DFT results

Ba2CuO4 (I4/mmm) was studied in r²SCAN, where its bulk modulus equals 99 GPa.

La6Co2C (C2/m) was studied in r2SCAN+rVV10, where its nearest neighbours (La–Co) equals 2.48 Å and its nearest neighbours (La–C) equals 2.51 Å.

RbV2SbO8 (Pnma) was studied in HSE, where its theoretical least direct gap equals 4.66 eV, its theoretical band gap with spin-orbit coupling equals 4.57 eV and its theoretical least direct gap with spin-orbit coupling equals 4.66 eV.

Sr2Co3O8 (P-1) was studied in r2SCAN+U, where its volume equals 12.0 Å³ per atom.

Within r²SCAN, VNiPt4 (Cmmm) is found to have a sizes of spin moments (with spin-orbit coupling, Ni) of 0.66 μB and a net spin moment (with spin-orbit coupling) of 0.93 μB per formula unit.

NaMnCrCl6 (P-31c) was studied in r2SCAN + spin-orbit coupling, where its orbital moments (spins along c, Cr) equals -0.018 μB and its orbital moments (spins along [1 −1 0], Cr) equals -0.018 μB.

NbNiB2 (Pnma) was studied in r²SCAN, where its elastic constant (C44) equals 227 GPa, its elastic constant (C55) equals 160 GPa and its elastic constant (C66) equals 210 GPa.

Within r2SCAN+rVV10, Ba4Ir2CuZn (P-6m2) is found to have a net magnetic moment of 0.00 μB per atom.

Within r²SCAN, Ba2PdCuAl4 (Amm2) is found to have a field gradient Vzz (Pd) of 6.95 ×10²¹ V/m², a field gradient's asymmetry (Pd) of 0.22, a quadrupole coupling size (Pd) of 111 MHz, a highest NQR line (Pd) of 32.9 MHz, a field gradient Vzz (Cu) of 2.08 ×10²¹ V/m² and a field gradient's asymmetry (Cu) of 0.86.

PrPd2As2 (I4/mmm) was studied in r²SCAN, where its interband ε2 (3 eV) equals 11 and its interband ε2 (5 eV) equals 7.2.

Rh2UO6 (P4_2/mnm) was studied in r²SCAN, where its mean Bader basin volume (Rh) equals 11.8 Å³, its mean Bader basin volume (U) equals 14.2 Å³ and its mean Bader basin volume (O) equals 11.4 Å³.

Within r²SCAN, VCuSb (I4/mmm) is found to have a field gradient Vzz (V) of -1.59 ×10²¹ V/m², a field gradient's asymmetry (V) of 0.30, a quadrupole coupling size (V) of 2.00 MHz, a highest NQR line (V) of 0.424 MHz, a field gradient Vzz (Cu) of -0.92 ×10²¹ V/m² and a field gradient's asymmetry (Cu) of 0.00.

Y2Sc2Sn2O (I4/mmm) was studied in r²SCAN, where its volume equals 22.1 Å³ per atom.

Within HSE, IOCl (P2_1/c) is found to have a theoretical least direct gap of 2.69 eV, a theoretical band gap with spin-orbit coupling of 2.30 eV and a theoretical least direct gap with spin-orbit coupling of 2.62 eV.

Ca2Rh2Ga3Sn (Cm) was studied in r²SCAN, where its electrons per atom (filled shells, Sn 5s) equals 1.4, its band centre from the Fermi level (filled shells, Sn 5s) equals -7.65 eV, its electrons per atom (filled shells, Sn 5p) equals 2.9 and its band centre from the Fermi level (filled shells, Sn 5p) equals -2.98 eV.

Y2Pd2Pt4B (I4/mmm) was studied in r²SCAN, where its field gradient Vzz (Y) equals -3.83 ×10²¹ V/m², its field gradient's asymmetry (Y) equals 0.00, its field gradient Vzz (Pd) equals -7.99 ×10²¹ V/m², its field gradient's asymmetry (Pd) equals 0.00, its quadrupole coupling size (Pd) equals 128 MHz and its highest NQR line (Pd) equals 38.3 MHz.